First-principles data

Compound & Space group & Case & Functional & Result \\
\hline
SnLiBr$_3$ & Cmc2$_1$ & sheet, 1-layer slab & HSE06 & electron affinity 3.4 eV \\
RhVSb & F$\bar{4}$3m & neutral Sb$_{Rh}$ center, 24-atom supercell, elemental reference states & r²SCAN+rVV10 & defect formation energy 4.3 eV \\
Cd$_2$STe(100) surface & Pmn2$_1$ & film 8.7 angstroms in thickness & r2SCAN & electron affinity 3.9 eV \\
TiTa$_2$Sr$_3$O$_9$ & P$\bar{3}$m1 & - & r2SCAN & density of states within about 0.4 eV of the Fermi level 0.234 states/eV per atom \\